{"compound": "amorphous Ga-Zn oxide (Ga:Zn = 2:1)", "system": "Zn atom (neighbours O at 1.88, 1.88 and 1.91 Å; nearest metal Ga at 2.75 Å; 1.91 Å from the defect) at an O vacancy (charge +1; the missing O was bonded to 2 Ga and 1 Zn; nearest metals Ga at 1.8 Å, Zn at 1.9 Å, Ga at 2.2 Å, Ga at 2.7 Å and Zn at 3.3 Å)", "method": "LAK on r²SCAN geometries", "remark": "a learned potential made the glass; this form is never the stable one in HSE06", "s contribution to the local spin moment in the PAW sphere [electrons]": 0.009, "p-orbital spin population in the atom's PAW sphere [electrons]": 0.030, "l = 2 spin population in the atom's PAW augmentation sphere [electrons]": 0.025}
{"compound": "amorphous-phase Ga₂O₃", "system": "O atom (neighbours Ga at 1.84 Å (which has 5 O), Ga at 1.90 Å (3 O), Ga at 2.04 Å (5 O); 3.22 Å from the defect) at an O vacancy holding one H (charge 0; as H on metal; the missing O was bonded to 3 Ga; nearest metals Ga at 1.9 Å, Ga at 2.1 Å, Ga at 2.3 Å, Ga at 3.1 Å and Ga at 3.1 Å)", "method": "HSE06 on r²SCAN geometries", "remark": "a learned potential made the glass; this form is never the stable one in HSE06", "s contribution to the local spin moment in the PAW sphere [electrons]": 0.016, "p-orbital spin population in the atom's PAW sphere [electrons]": 0.063}
{"compound": "a-In–Ga–Zn–O with cation ratio In:Ga:Zn = 1:3:2", "system": "Ga atom (neighbours O at 1.82, 1.83, 1.85 and 1.89 Å; nearest metal In at 3.01 Å; 4.78 Å from the defect) at an O vacancy holding one H (charge 0; as H on metal; the missing O was bonded to 1 In and 2 Ga; nearest metals Ga at 1.8 Å, Ga at 2.0 Å, In at 2.4 Å, Zn at 3.3 Å and In at 3.6 Å)", "method": "LAK on r²SCAN geometries", "remark": "a learned potential made the glass; this form is never the stable one in HSE06", "s contribution to the local spin moment in the PAW sphere [electrons]": 0.002, "p-orbital spin population in the atom's PAW sphere [electrons]": 0.000, "l = 2 spin population in the atom's PAW augmentation sphere [electrons]": 0.002}
{"compound": "amorphous In-Ga oxide (In:Ga = 1:2)", "system": "O atom (neighbours Ga at 1.86 Å (which has 4 O), Ga at 1.98 Å (4 O), In at 2.14 Å (6 O); 3.08 Å from the defect) at an O vacancy holding one H (charge 0; as H on metal; the missing O was bonded to 1 In and 2 Ga; nearest metals Ga at 1.7 Å, Ga at 1.9 Å, Ga at 3.0 Å, Ga at 3.2 Å and In at 3.3 Å)", "method": "LAK on r²SCAN geometries", "remark": "a learned potential made the glass; it may ionize in a larger cell; this form is never the stable one in HSE06", "s contribution to the local spin moment in the PAW sphere [electrons]": 0.010, "p-orbital spin population in the atom's PAW sphere [electrons]": 0.072}
{"compound": "amorphous In-Zn-O with In:Zn = 2:1", "system": "In atom (neighbours O at 2.00, 2.13, 2.15, 2.17 and 2.17 Å; nearest metal Zn at 2.98 Å; 4.38 Å from the defect) at an O vacancy holding one H (charge 0; as H on metal; the missing O was bonded to 3 In; nearest metals In at 2.1 Å, In at 2.2 Å, In at 2.8 Å, In at 2.9 Å and In at 3.5 Å)", "method": "r2SCAN meta-GGA", "remark": "a learned potential made the glass; the structure isn't a minimum in HSE06; this form is never the stable one in HSE06", "s contribution to the local spin moment in the PAW sphere [electrons]": -0.001, "p-orbital spin population in the atom's PAW sphere [electrons]": -0.001, "l = 2 spin population in the atom's PAW augmentation sphere [electrons]": 0.000}
{"compound": "a-InGaZnO₄ (low density, 4.75 g/cc)", "system": "In atom (neighbours O at 2.06, 2.09, 2.18, 2.20 and 2.23 Å; nearest metal Zn at 2.95 Å; 6.76 Å from the defect) at an O vacancy with one H 3.1 Å away (charge 0; as H on metal; the missing O was bonded to 1 In, 1 Ga and 1 Zn; the metals nearest to the vacant site are In at 1.7 Å, Zn at 2.2 Å, Zn at 3.2 Å, In at 3.4 Å and Ga at 3.4 Å)", "method": "LAK on r²SCAN geometries", "remark": "a learned potential made the glass; this form is never the stable one in HSE06", "s contribution to the local spin moment in the PAW sphere [electrons]": 0.001, "p-orbital spin population in the atom's PAW sphere [electrons]": 0.000, "l = 2 spin population in the atom's PAW augmentation sphere [electrons]": 0.000}
{"compound": "a-In–Ga–Zn–O with cation ratio In:Ga:Zn = 1:3:6", "system": "Zn atom (neighbours O at 1.89, 1.95, 1.97 and 2.00 Å; nearest metal Ga at 3.10 Å; 3.9 Å from the defect) at an O vacancy holding one H (charge 0; as H on metal; the missing O was bonded to 4 Zn; nearest metals Zn at 1.8 Å, Zn at 2.2 Å, Zn at 2.8 Å, Zn at 2.9 Å and In at 3.4 Å)", "method": "r2SCAN meta-GGA", "remark": "a learned potential made the glass; it may ionize in a larger cell; this form is never the stable one in HSE06", "s contribution to the local spin moment in the PAW sphere [electrons]": 0.004, "p-orbital spin population in the atom's PAW sphere [electrons]": 0.003, "l = 2 spin population in the atom's PAW augmentation sphere [electrons]": 0.001}
{"compound": "amorphous Ga-Zn-O with Ga:Zn = 1:2", "system": "O atom (neighbours Ga at 1.83 Å (which has 4 O), Zn at 1.90 Å (3 O), Zn at 2.00 Å (5 O); 2.53 Å from the defect) at an O vacancy (charge +1; the missing O was bonded to 2 Ga and 1 Zn; nearest metals Zn at 1.4 Å, Ga at 2.1 Å, Ga at 2.5 Å, Ga at 2.7 Å and Ga at 3.3 Å)", "method": "r2SCAN meta-GGA", "remark": "a learned potential made the glass; this form is never the stable one in HSE06", "s contribution to the local spin moment in the PAW sphere [electrons]": 0.008, "p-orbital spin population in the atom's PAW sphere [electrons]": 0.059}
{"compound": "a-In–Ga–Zn–O with cation ratio In:Ga:Zn = 3:2:1", "system": "O atom (neighbours Ga at 1.94 Å (which has 5 O), Ga at 1.96 Å (4 O), In at 2.20 Å (4 O), In at 2.54 Å (6 O); 2.74 Å from the defect) at an O vacancy with one H 2.8 Å away (charge 0; as H on metal; the missing O was bonded to 1 In, 1 Ga and 2 Zn; the metals nearest to the vacant site are Ga at 2.0 Å, In at 2.0 Å, Zn at 2.2 Å, Zn at 2.5 Å and In at 3.6 Å)", "method": "LAK on r²SCAN geometries", "remark": "a learned potential made the glass; it may ionize in a larger cell; this form is never the stable one in HSE06", "s contribution to the local spin moment in the PAW sphere [electrons]": 0.013, "p-orbital spin population in the atom's PAW sphere [electrons]": 0.085}
{"compound": "amorphous In-Zn-O with In:Zn = 5:1", "system": "In atom (neighbours O at 2.06, 2.09, 2.13, 2.15 and 2.42 Å; nearest metal In at 3.15 Å; 2.48 Å from the defect) at an O vacancy with one H 3.6 Å away (charge 0; as H on metal; the missing O was bonded to 4 In; the metals nearest to the vacant site are In at 2.0 Å, In at 2.2 Å, In at 2.4 Å, In at 2.5 Å and In at 3.5 Å)", "method": "HSE06 on r²SCAN geometries", "remark": "a learned potential made the glass; it may ionize in a larger cell; this form is never the stable one in HSE06", "s contribution to the local spin moment in the PAW sphere [electrons]": 0.007, "p-orbital spin population in the atom's PAW sphere [electrons]": -0.001, "l = 2 spin population in the atom's PAW augmentation sphere [electrons]": 0.001}
{"compound": "a-In–Ga–Zn–O with cation ratio In:Ga:Zn = 1:4:1", "system": "O atom (neighbours Zn at 1.85 Å (which has 4 O), Ga at 2.07 Å (4 O), In at 2.12 Å (5 O), In at 2.13 Å (6 O); 2.95 Å from the defect) at an O vacancy (charge +1; the missing O was bonded to 3 Ga; nearest metals Ga at 1.8 Å, Ga at 2.1 Å, Ga at 3.0 Å, Zn at 3.1 Å and Ga at 3.5 Å)", "method": "LAK on r²SCAN geometries", "remark": "a learned potential made the glass; this form is never the stable one in HSE06", "s contribution to the local spin moment in the PAW sphere [electrons]": 0.007, "p-orbital spin population in the atom's PAW sphere [electrons]": 0.034}
{"compound": "a-In–Ga–Zn–O with cation ratio In:Ga:Zn = 1:1:2", "system": "In atom (neighbours O at 2.09, 2.09, 2.28 and 2.34 Å; nearest metal Zn at 3.00 Å; 1.6 Å from the defect) with the most spin in its sphere at an O vacancy with one H 4.7 Å away (charge 0; as H on metal; the missing O was bonded to 1 In and 2 Zn; the metals nearest to the vacant site are In at 1.6 Å, Zn at 2.2 Å, Zn at 2.4 Å, Zn at 3.1 Å and Ga at 3.4 Å)", "method": "LAK on r²SCAN geometries", "remark": "a learned potential made the glass; it may ionize in a larger cell; this form is never the stable one in HSE06", "s contribution to the local spin moment in the PAW sphere [electrons]": 0.114, "p-orbital spin population in the atom's PAW sphere [electrons]": 0.074, "l = 2 spin population in the atom's PAW augmentation sphere [electrons]": 0.006}
{"compound": "a-In–Ga–Zn–O with cation ratio In:Ga:Zn = 1:2:1", "system": "O atom (neighbours Ga at 1.92 Å (which has 4 O), In at 2.14 Å (4 O), In at 2.17 Å (6 O); 1.97 Å from the defect) at an O vacancy with one H 3.7 Å away (charge 0; as H on metal; the missing O was bonded to 1 In and 2 Ga; the metals nearest to the vacant site are In at 1.7 Å, Ga at 1.8 Å, In at 2.7 Å, Ga at 2.8 Å and Ga at 3.2 Å)", "method": "LAK on r²SCAN geometries", "remark": "a learned potential made the glass; it may ionize in a larger cell; this form is never the stable one in HSE06", "s contribution to the local spin moment in the PAW sphere [electrons]": 0.008, "p-orbital spin population in the atom's PAW sphere [electrons]": 0.082}
{"compound": "amorphous In-Ga-O with In:Ga = 1:1", "system": "Ga atom (neighbours O at 1.84, 1.86 and 1.92 Å; H at 1.57 Å; nearest metal Ga at 3.25 Å; 1.57 Å from the defect) at an O vacancy holding one H (charge 0; as H on metal; the missing O was bonded to 3 In and 1 Ga; nearest metals Ga at 2.1 Å, In at 2.5 Å, In at 2.7 Å, In at 3.2 Å and In at 3.2 Å)", "method": "HSE06 on r²SCAN geometries", "remark": "a learned potential made the glass; this form is never the stable one in HSE06", "s contribution to the local spin moment in the PAW sphere [electrons]": 0.005, "p-orbital spin population in the atom's PAW sphere [electrons]": 0.008, "l = 2 spin population in the atom's PAW augmentation sphere [electrons]": 0.001}
{"compound": "amorphous In-Ga-O with In:Ga = 1:5", "system": "Ga atom (neighbours O at 1.79, 1.88 and 1.90 Å; nearest metal Ga at 2.96 Å; 2.49 Å from the defect) with the most spin in its sphere at an O vacancy holding one H (charge 0; as H on metal; the missing O was bonded to 4 Ga; nearest metals Ga at 1.9 Å, Ga at 2.1 Å, Ga at 2.5 Å, Ga at 2.5 Å and Ga at 2.6 Å)", "method": "HSE06 on r²SCAN geometries", "remark": "a learned potential made the glass; it may ionize in a larger cell; this form is never the stable one in HSE06", "s contribution to the local spin moment in the PAW sphere [electrons]": 0.133, "p-orbital spin population in the atom's PAW sphere [electrons]": 0.119, "l = 2 spin population in the atom's PAW augmentation sphere [electrons]": 0.012}
{"compound": "a-In–Ga–Zn–O with cation ratio In:Ga:Zn = 10:1:1", "system": "In atom (neighbours O at 2.09, 2.09 and 2.18 Å; H at 2.00 Å; nearest metal In at 2.98 Å; 1.88 Å from the defect) with the most spin in its sphere at an O vacancy holding one H (charge 0; as H on metal; the missing O was bonded to 4 In; nearest metals In at 1.9 Å, In at 2.0 Å, In at 2.5 Å, In at 2.9 Å and In at 4.1 Å)", "method": "LAK on r²SCAN geometries", "remark": "a learned potential made the glass; it may ionize in a larger cell; this form is never the stable one in HSE06", "s contribution to the local spin moment in the PAW sphere [electrons]": 0.061, "p-orbital spin population in the atom's PAW sphere [electrons]": 0.067, "l = 2 spin population in the atom's PAW augmentation sphere [electrons]": 0.009}
{"compound": "a-In–Ga–Zn–O with cation ratio In:Ga:Zn = 2:1:2", "system": "O atom (neighbours Ga at 1.86 Å (which has 4 O), Zn at 2.08 Å (4 O), In at 2.22 Å (4 O), In at 2.31 Å (6 O); 4.06 Å from the defect) at an O vacancy holding one H (charge 0; as H on metal; the missing O was bonded to 1 In and 3 Zn; nearest metals Zn at 1.8 Å, Zn at 2.3 Å, Zn at 2.3 Å, In at 3.1 Å and Zn at 3.6 Å)", "method": "r2SCAN meta-GGA", "remark": "a learned potential made the glass; this form is never the stable one in HSE06", "s contribution to the local spin moment in the PAW sphere [electrons]": 0.004, "p-orbital spin population in the atom's PAW sphere [electrons]": 0.051}
{"compound": "a-In–Ga–Zn–O with cation ratio In:Ga:Zn = 4:1:1", "system": "H atom (neighbours Zn at 1.75 Å (which has 4 O), Ga at 1.80 Å (4 O), In at 2.40 Å (4 O); nearest O at 2.52 and 2.55 Å) at an O vacancy with one H 3.5 Å away (charge 0; as H on metal; the missing O was bonded to 2 In, 1 Ga and 1 Zn; the metals nearest to the vacant site are Zn at 1.9 Å, In at 1.9 Å, Zn at 2.7 Å, In at 2.7 Å and In at 3.5 Å)", "method": "HSE06 on r²SCAN geometries", "remark": "a learned potential made the glass; it may ionize in a larger cell; this form is never the stable one in HSE06", "s contribution to the local spin moment in the PAW sphere [electrons]": 0.009}
{"compound": "amorphous In-Ga-Zn oxide (In:Ga:Zn = 2:3:1)", "system": "In atom (neighbours O at 1.99, 2.09, 2.13, 2.32 and 2.36 Å; nearest metal Zn at 3.10 Å; 4.96 Å from the defect) at an O vacancy with one H 2.3 Å away (charge 0; as H on metal; the missing O was bonded to 2 Ga and 1 Zn; the metals nearest to the vacant site are Ga at 1.6 Å, Zn at 2.6 Å, Ga at 2.9 Å, Zn at 3.4 Å and Ga at 3.4 Å)", "method": "HSE06 on r²SCAN geometries", "remark": "a learned potential made the glass; this form is never the stable one in HSE06", "s contribution to the local spin moment in the PAW sphere [electrons]": 0.001, "p-orbital spin population in the atom's PAW sphere [electrons]": 0.000, "l = 2 spin population in the atom's PAW augmentation sphere [electrons]": 0.000}
{"compound": "a-In–Ga–Zn–O with cation ratio In:Ga:Zn = 3:1:1", "system": "O atom (neighbours In at 2.12 Å (which has 4 O), In at 2.21 Å (6 O), In at 2.26 Å (5 O), In at 2.27 Å (6 O); 2.71 Å from the defect) at an O vacancy holding one H (charge 0; as H on metal; the missing O was bonded to 3 In; nearest metals In at 2.0 Å, In at 2.1 Å, In at 2.1 Å, Ga at 3.5 Å and In at 3.8 Å)", "method": "HSE06 on r²SCAN geometries", "remark": "a learned potential made the glass; it may ionize in a larger cell; this form is never the stable one in HSE06", "s contribution to the local spin moment in the PAW sphere [electrons]": 0.007, "p-orbital spin population in the atom's PAW sphere [electrons]": 0.048}
{"compound": "amorphous In-Zn-O with In:Zn = 1:5", "system": "Zn atom (neighbours O at 1.87 and 1.98 Å; H at 1.75 Å; nearest metal Zn at 2.47 Å; 1.65 Å from the defect) at an O vacancy holding one H (charge 0; as H on metal; the missing O was bonded to 1 In and 3 Zn; nearest metals Zn at 1.7 Å, Zn at 2.0 Å, Zn at 2.2 Å, In at 2.7 Å and Zn at 3.2 Å)", "method": "r2SCAN meta-GGA", "remark": "a learned potential made the glass", "s contribution to the local spin moment in the PAW sphere [electrons]": 0.027, "p-orbital spin population in the atom's PAW sphere [electrons]": 0.054, "l = 2 spin population in the atom's PAW augmentation sphere [electrons]": 0.018}
{"compound": "a-In–Ga–Zn–O with cation ratio In:Ga:Zn = 2:1:1", "system": "Ga atom (neighbours O at 1.84, 1.89 and 1.95 Å; nearest metal In at 2.97 Å; 1.75 Å from the defect) with the most spin in its sphere at an O vacancy with one H 2.0 Å away (charge 0; as H on metal; the missing O was bonded to 1 In, 1 Ga and 1 Zn; the metals nearest to the vacant site are Ga at 1.7 Å, In at 2.3 Å, Zn at 2.6 Å, Zn at 2.9 Å and Ga at 3.4 Å)", "method": "LAK on r²SCAN geometries", "remark": "a learned potential made the glass; this form is never the stable one in HSE06", "s contribution to the local spin moment in the PAW sphere [electrons]": 0.136, "p-orbital spin population in the atom's PAW sphere [electrons]": 0.122, "l = 2 spin population in the atom's PAW augmentation sphere [electrons]": -0.002}
{"compound": "amorphous Ga-Zn oxide (Ga:Zn = 5:1)", "system": "Ga atom (neighbours O at 1.82, 1.83, 1.88 and 1.96 Å; nearest metal Zn at 2.86 Å; 4.6 Å from the defect) at an O vacancy (charge +1; the missing O was bonded to 3 Ga; nearest metals Ga at 1.5 Å, Ga at 1.7 Å, Ga at 3.0 Å, Ga at 3.2 Å and Ga at 3.6 Å)", "method": "LAK on r²SCAN geometries", "remark": "a learned potential made the glass; this form is never the stable one in HSE06", "s contribution to the local spin moment in the PAW sphere [electrons]": 0.002, "p-orbital spin population in the atom's PAW sphere [electrons]": 0.004, "l = 2 spin population in the atom's PAW augmentation sphere [electrons]": 0.002}
{"compound": "amorphous In-Ga oxide (In:Ga = 2:1)", "system": "In atom (neighbours O at 2.07, 2.11 and 2.14 Å; nearest metal Ga at 3.01 Å; 2.21 Å from the defect) with the most spin in its sphere at an O vacancy holding one H (charge 0; as H on metal; the missing O was bonded to 2 In and 2 Ga; nearest metals Ga at 1.9 Å, Ga at 2.1 Å, In at 2.2 Å, In at 2.6 Å and Ga at 3.4 Å)", "method": "r2SCAN meta-GGA", "remark": "a learned potential made the glass; the structure isn't a minimum in HSE06; it may ionize in a larger cell; this form is never the stable one in HSE06", "s contribution to the local spin moment in the PAW sphere [electrons]": 0.143, "p-orbital spin population in the atom's PAW sphere [electrons]": 0.070, "l = 2 spin population in the atom's PAW augmentation sphere [electrons]": 0.008}